Within DD-PBE0, interstitial O in amorphous InGaZnO4 of low density (5.53 g/cm³) (at a site where it rests at charge 0 as a peroxide ion, with O bonded to Zn at 2.00 Å, In at 2.12 Å, Zn at 2.35 Å, In at 2.64 Å, and O bonded to In at 2.09 Å) (remark: a learned potential made the glass; not checked against measurements, and a related check on crystals missed; one site in one model) is found to have a (-2/0) charge transition level below the CBM of 2.01 eV and a (-2/0) charge transition level above the VBM of 1.63 eV.